We ran PBE+D3(BJ) on indium on the cadmium site in CdS (cadmium(II) sulfide) (R3m, #160) (under -0.75% of biaxial strain in the (111) plane, 1 in 16) (remark: doubtful: it includes the strain energy of another functional's geometry) and found that its energy of substitution is 0.81 eV. When mercury on the indium site in ordered In₀.₅Ga₀.₅S (R3m, #160) (1 in 7) is calculated with DFT (r2SCAN) (remark: doubtful: it includes the strain energy of another functional's geometry), the energy of substitution is 1.86 eV. We ran PET-OMat-S+D3(BJ) (machine-learned potential) on gallium on the tin site in Sn₂PtSe₆ (P3̄m1, #164) (1 in 8) and found that its energy of substitution is 0.18 eV. We ran DFT (PBEsol) on gallium on the silicon site in MnSiN₂ (manganese silicon nitride) (Pna2₁, #33) (1 in 8) and found that its energy of substitution is 2.38 eV. We ran PET-OMAD-S (machine-learned potential) on germanium on the aluminum site (4-fold site) in Al₂NP (R3m, #160) (1 in 14) (remark: doubtful: it includes the strain energy of another functional's geometry) and found that its energy of substitution is 1.13 eV. When vanadium on a lattice site in bcc tantalum metal (1 in 32) is calculated with DFT (PBE), the energy of substitution is 0.22 eV. When tantalum on the zirconium site in ZrTi₂ (P6̄m2, #187) (1 in 12) is calculated with DFT (PBEsol), the energy of substitution is 0.18 eV. When tin on the bismuth site in rhombohedral BiAlO₃ (1 in 8) is calculated with MACE-MPA-0 (machine-learned potential), the energy of substitution is 0.49 eV. We ran PET-OMat-S (machine-learned potential) on Al substituting for Ge (site 3 of 9) in SnGe3 (P3m1) (1 in 27) and found that its energy of substitution is 0.13 eV. When phosphorus on the oxygen site (next to 2 Nb) in ZrNbO₄ (P4̄m2, #115) (1 in 16) is calculated with SevenNet-l3i5 (machine-learned potential), the energy of substitution is 4.55 eV. When Ag substituting for Mg in MgCdTe2 (P-4m2) (1 in 8) is calculated with DFT (PBEsol), the energy of substitution is 2.26 eV. When nitrogen on the carbon site (next to 3 Mo and 3 Nb) in NbWMoC₃ (P3m1, #156) (1 in 12) is calculated with PET-OMAD-S (machine-learned potential), the energy of substitution is -1.76 eV.